Formula  Symmetry  Theory  Average distance from the Br site to its first coordination shell [Å]
monoclinic Br5C7N  Pc, monoclinic  HSE06+D3  1.850